{"compound": "Ti at the Σ11 (332)[1-10] symmetric tilt grain boundary in fcc Cu", "system": "substituting on the most compressed Cu site, one solute atom per 1.20 nm²", "method": "r²SCAN", "remark": "this method missed its lab check", "solute segregation energy, referenced to a substitutional site in bulk Cu (negative values favour segregation) [eV]": 0.00}
{"compound": "1T-HfS₂", "space_group": "P3̄m1", "system": "germanium atom occupying a sulfur lattice site (Ge_S)", "method": "DD-RSH-CAM", "d_NN(Ge–Hf) at q = -2 [Å]": 2.61, "Ge displacement from the ideal lattice site, charge state -2 [Å]": 0.32}
{"compound": "pair of neutral Si and Br atoms in vacuum", "system": "lowest potential curve found, separated-atom asymptote set to zero", "method": "scalar-relativistic Hartree-Fock", "remark": "not checked against measurements", "interatomic potential at 1.1 Å [eV]": 64.50, "interatomic potential at 1.2 Å [eV]": 43.06, "interatomic potential at 1.3 Å [eV]": 27.85, "interatomic potential at 1.4 Å [eV]": 17.27, "interatomic potential at 1.5 Å [eV]": 10.06, "interatomic potential at 1.6 Å [eV]": 5.226}
{"compound": "the reaction AlH(acac)* → AlH* + acac* on Al/Ir-terminated IrAl(110)", "system": "acac: acetylacetonate", "method": "RPBE//rev-vdW-DF2", "remark": "a bond is so stretched that an adsorbate may be little more than its pieces; the saddle has no imaginary mode on a rigid slab; the surface itself rearranges; the barrier may be far too high, as the path may not begin at the reactant's lowest pose", "transition-state energy relative to the adsorbed reactant [eV]": 3.06}
{"compound": "LiO₃Ta", "space_group": "R3c", "system": "LiNbO₃-type, (011̄2)[011̄1̄] shear, other stress components relaxed", "method": "r²SCAN", "relative volume change at 14.9% shear strain [%]": 1.8, "relative volume change at 15.8% shear strain [%]": 2.1}
{"compound": "Si(111), with one H on each top Si atom", "system": "etch step (*Si)SiF3 + HCl(g) → *SiH + SiClF3(g) (HCl breaking the last Si-Si back bond; once the site has reacted with 2 HF), 1.15 nm² cell", "method": "rev-vdW-DF2//r2SCAN+rVV10", "remark": "not checked against measurements; other bonds change too; the product probably lies well above its usual form", "net reaction energy including product desorption, relative to the separated reactants [eV]": -0.38}
{"compound": "bare Pt(111)", "system": "bis(tert-butylimido)bis(dimethylamido)molybdenum adsorbed, 1.07 nm² cell, gas at 10 Pa", "method": "transition-state theory on optB88-vdW//r2SCAN+rVV10", "remark": "not checked against measurements; its electronic state is in doubt", "log₁₀ of the equilibrium fractional surface coverage of the undissociated molecule at 250 °C, reactions excluded": 0.0}
{"compound": "amorphous Ga2O3", "system": "O atom (neighbours Ga at 1.90 Å (which has 4 O), Ga at 1.91 Å (5 O), Ga at 1.95 Å (4 O); 2.4 Å from the defect) at interstitial H (charge 0; as H on metal; nearest metals Ga at 1.8 Å, Ga at 1.9 Å, Ga at 2.4 Å, Ga at 2.9 Å and Ga at 3.0 Å)", "method": "LAK on r2SCAN geometries", "remark": "a learned potential made the glass; the structure isn't a minimum in HSE06; this form is never the stable one in HSE06", "¹⁷O isotropic hfcc [MHz]": -59.3, "smallest-magnitude principal component of the oxygen-17 hyperfine interaction [MHz]": -47.4, "intermediate-magnitude principal component of the oxygen-17 hyperfine interaction [MHz]": -47.7, "largest-magnitude principal value of the ¹⁷O hyperfine tensor [MHz]": -82.8}
{"compound": "gas-phase reaction Ca(thd)2 → Ca(thd) + thd", "system": "thd: 2,2,6,6-tetramethyl-3,5-heptanedionato", "method": "r2SCAN-D4//PBE0-D3(BJ)", "remark": "not checked against measurements", "enthalpy of bond dissociation at 298 K [kJ mol⁻¹]": 512.1}
{"compound": "HfO₂ + 25 at.% Ge (cation basis), orthorhombic Pbca, antipolar", "system": "cell and ions relaxed to zero stress, single Hf₂₄Ge₈O₆₄ SQS cell", "method": "HSE06 on r2SCAN+rVV10 geometries", "remark": "not checked against measurements; the monoclinic phase is strongly distorted", "total energy difference with respect to the monoclinic polymorph [meV per formula unit]": 146.7}
{"compound": "reaction CH* → C* + H* on Ni/Si-terminated NiSi(111) precovered with 7.8 Si per nm²", "system": "periodic surface cell of 1.16 square nanometres", "method": "rev-vdW-DF2", "C-H bond length in the transition state (breaking bond) [Å]": 1.77, "absolute value of the transition-state imaginary frequency, frozen slab [1/cm]": 1065, "transition-state net Bader charge of the adsorbate [e]": -2.46, "ZPE correction to E_a,fwd [eV]": -0.17}
{"compound": "acac adsorbed on Si-terminated NiSi2(111)", "system": "acac: acetylacetonate", "method": "RPBE//rev-vdW-DF2", "remark": "the same calculation in rev-vdW-DF2 missed its lab check", "ΔE_form with CH₄, H₂O and H₂ gases as the energy reference [eV]": 5.88}
{"compound": "Ag interstitial in hydrogenated amorphous silicon (a-Si:H, 10 at.% H)", "system": "q = 0, mean over supercells", "method": "PBEsol on r2SCAN geometries", "remark": "not checked against measurements; a learned potential made the glass; charge or spin leaves the guest in some cells; a saddle is unconfirmed", "effective migration barrier over 10 Å, measured from the lowest site [eV]": 1.05}
{"compound": "pristine am-InGaZnO₄ surface", "system": "Mg atom (in C5H5Mg; bonded to 3 C, and to 3 O of the surface) of reacted MgCp2 (split into C5H5Mg (on O and Zn) and C5H5 (on In)), at a coverage of 0.86/nm²", "method": "PBEsol ΔSCF on r2SCAN+rVV10 geometries", "remark": "not checked against measurements; one small patch, and a learned potential made the glass; other products may be lower", "core-level Mg 2p3/2 binding-energy shift (relative to Mg bonded to 10 C in gaseous MgCp2) [eV]": -0.69}
{"compound": "AlN", "system": "manganese atom occupying an aluminum lattice site (Mn_Al), atoms exchanged with reservoirs of the pure elements", "method": "r2SCAN with HSE06 band edges", "remark": "not checked against measurements", "energy of defect formation with the Fermi level at the gap centre [eV]": 3.16, "stable charge state q at midgap E_F [e]": -1}
{"compound": "the gas-phase dissociation InH3(PMe3) → InH3 + PMe3", "method": "ωB97M-V//ωB97X-D3(BJ)", "remark": "not checked against measurements", "bond dissociation energy (BDE) at 0 K [eV]": 0.83}
{"compound": "W on Ga's site with added F near the interface of amorphous Al2O3 on amorphous InGaZnO4", "system": "0.5 Å into the amorphous InGaZnO4 from interface 1", "method": "r²SCAN", "remark": "one site in one model; shallow levels aren't counted; includes a wider rearrangement of the stack", "charge state stable throughout the band gap of amorphous InGaZnO₄ [e]": 2}
{"compound": "Fe single atom + 2 V_Se (adjacent, both top layer) in free-standing 1H-WSe₂ monolayer", "system": "adsorbed from above, 79-atom sheet supercell", "method": "HSE06+rVV10 on r2SCAN+rVV10 geometries", "E_HOMO vs. vacuum level on the side with the atom [eV]": -4.71, "ε_LUMO relative to E_vac on the atom's side [eV]": -3.96}
{"compound": "single Hf adatom on a free-standing h-BN monolayer containing a divacancy", "method": "RPBE on r2SCAN+rVV10 geometries", "remark": "the same calculation in r2SCAN+rVV10 missed its lab check", "binding energy at the global-minimum site with respect to the free atom, positive if bound [eV]": 8.45, "E_TS − E_free atom for penetration through the sheet [eV]": -7.23, "energy at the most stable site relative to an adatom on the pristine sheet [eV]": -8.33, "transition-state energy of through-layer migration, adatom on the pristine layer as reference [eV]": -7.10}
{"compound": "aqueous oxidation of the Si-As bond of Si(OH)3-AsH2 (a cluster model of arsenic-doped silicon) by HO2⁻", "system": "3 additional explicit water molecules, 1 M etchant, stepwise oxidation", "method": "ωB97M-V/C-PCM//B3LYP-D4", "remark": "this method missed its lab check", "Gibbs energy of activation at 25 °C taken as the largest increase from the reactants or any preceding minimum [kJ mol⁻¹]": 41.3, "per-bond log10 TST rate (rate in s⁻¹) for 1 M etchant at T = 25 °C": 5.6}
{"compound": "H interstitial in amorphous In-Ga-Zn-O (In:Ga:Zn = 1:3:6)", "system": "Zn–H–Zn bridge in charge state -1, bonds of 1.57 and 1.84 Å, min. H···O separation 2.30 Å", "method": "r²SCAN", "remark": "a learned potential made the glass; this method's wavenumbers just missed their lab check", "ω_max of H (harmonic) [1/cm]": 1707, "Bader atomic charge of H [e]": -0.38}
{"compound": "HF₂⁻ attack on a Hf(OH)₃-OHf(OH)₃ cluster representing HfO₂ with Hf–O bond rupture in aqueous medium", "system": "3 additional explicit waters, etchant concentration 1 mol/L, via initial coordination of the entering group to the metal", "method": "B3LYP-D4/C-PCM", "remark": "this method missed its lab check; the metal has fewer neighbors than in many solids, so may react far more easily than its film; the metal may hold too few waters; ωB97M-V's barriers on metals are below measured ones; forms with a further bridge, which can be much lower, were left out", "Gibbs free energy rise ΔG (25 °C, between the two barrier-defining points of ωB97M-V) [kJ mol⁻¹]": 41.2}
{"compound": "(101) face of alpha-cristobalite SiO₂ carrying 4.9 hydroxyls per square nanometre as single silanols", "system": "C atom (in a molecule with no bond to the surface; bonded to H, O and 2 C) of intact adsorbed iPrOH, at a coverage of 0.61/nm²", "method": "r2SCAN on r2SCAN+rVV10 geometries", "Q_Bader of C (ground state) [e]": 0.47, "final-state partial charge on C from Bader analysis, including the charge of the core hole [e]": -0.58, "change in adsorbate Bader electron population from the ground state to the core-hole state (overestimates electron transfer)": 0.07}
{"compound": "O vacancy near the interface of SiO₂ on Si₀.₅Ge₀.₅(001) strained to Si", "system": "0.9 Å into the Si0.5Ge0.5 from interface 1, total charge 0, reaction: Si-Si + H2 → Si-H + H-Si", "method": "HISS", "remark": "one path at one site in one model; not checked against measurements", "energy at the top of the minimum-energy path relative to the unreacted neutral site and isolated H₂ [eV]": 1.68, "energy of the reaction-path end point relative to the neutral site and H₂ at infinite separation [eV]": -0.67}
{"compound": "reactant complex of the gas-phase ligand exchange ScCp3 + AlH3 → ScHCp2 + AlH2Cp", "system": "S = 0", "method": "ωB97X-D3(BJ)", "Sc–C distance (bond broken in the reaction) [Å]": 2.48, "Mayer bond order of the Sc–C bond broken in the reaction": 1.02, "Al–H distance (bond broken in the reaction) [Å]": 1.60, "Mayer bond order of the Al–H bond broken in the reaction": 0.95, "distance between the Sc and H atoms that become bonded in the reaction [Å]": 5.42, "Sc-H Mayer bond order (bond formed by the reaction)": 0.00}
{"compound": "Pca2₁ HfO₂ with 9.38% Mn on cation sites, compensated by vacancies on 4.69% of O sites", "system": "cell and ions relaxed to zero stress, single Hf₂₉Mn₃O₆₁ SQS cell", "method": "GGA-PBEsol", "remark": "not checked against measurements; the polar phase is strongly distorted; uncertain, as one strain is very soft", "isotropic aggregate bulk modulus, (K_V + K_R)/2 [GPa]": 190, "shear modulus (Voigt–Reuss–Hill average) [GPa]": 70}
{"compound": "loss of a single Cl ligand (Al(acac)Cl₂* → Al(acac)Cl* + Cl*) on Al₃Sc(111) with mixed Al/Sc termination", "system": "acac: acetylacetonate", "method": "RPBE//rev-vdW-DF2", "remark": "this method puts whole depositions too far uphill", "ΔE_r (each adsorbed species calculated separately) [eV]": -0.17}
{"compound": "the reaction NO* → N* + O* on Mo/Si-terminated tetragonal MoSi2(110)", "method": "rev-vdW-DF2", "N-O bond length in the transition state (breaking bond) [Å]": 1.66, "absolute value of the transition-state imaginary frequency, frozen slab [1/cm]": 326, "transition-state net Bader charge of the adsorbate [e]": -2.04, "ZPE correction to E_a,fwd [eV]": -0.03}
{"compound": "the reaction Al(CH3)2Cl2* → Al(CH3)2Cl* + Cl* on Al-terminated θ-CuAl2(001)", "method": "harmonic transition-state theory on r2SCAN+rVV10//rev-vdW-DF2", "remark": "the same calculation in rev-vdW-DF2 missed its lab check on barriers", "lg(k_fwd/s⁻¹) at 200 °C": 11.5, "lg(k_fwd/s⁻¹) at 300 °C": 11.7, "lg(k_fwd/s⁻¹) at 400 °C": 11.8, "log₁₀(k_−1/s⁻¹), reverse step, per site with θ = 1 for each reacting adsorbate, T = 300 °C": 11.6}
{"compound": "polar Pca2₁ Hf₀.₅Zr₀.₅O₂ with cation-site fractions of 6.25% Lu and 6.25% Ta", "system": "fully relaxed, one Hf₁₄Zr₁₄Lu₂Ta₂O₆₄ SQS, uniform shift-across (SA) switching path through Pbcm, O passing through the cation planes", "method": "r²SCAN", "remark": "the same calculation in r2SCAN+rVV10 missed its lab check; real films switch at far lower fields", "intrinsic coercive field from max. dE/dP along the path, forward switching [MV/cm]": 17.0, "homogeneous-switching coercive field from the path's steepest slope, backward [MV/cm]": 16.9}
{"compound": "initially clean Ni(100) after adsorption of 16.7 N atoms per nm²", "system": "reaction 1/2 N2(g) → N(surface), in-plane supercell area: 0.96 nm2", "method": "rev-vdW-DF2//r2SCAN+rVV10", "remark": "r2SCAN+rVV10 missed its lab check; a rebuilt layer, which a real surface needn't reach; its electronic state is in doubt", "average ΔE of reaction over the coverage range from zero to the present coverage [eV]": -0.36, "mean reaction energy between 12.5 nm⁻² and this coverage [eV]": 0.11}
{"compound": "Hf5Sn4", "space_group": "P63/mcm", "system": "r2SCAN structure", "method": "r2SCAN with spin–orbit coupling", "ρ₀λ product along a (constant mean free path approximation) [×10⁻¹⁶ Ω m²]": 32.6, "c-axis ρ₀λ figure of merit in the constant-mean-free-path approximation [×10⁻¹⁶ Ω m²]": 16.2, "ρλ product (constant mean free path, from the direction-averaged conductivity) [×10⁻¹⁶ Ω m²]": 24.4}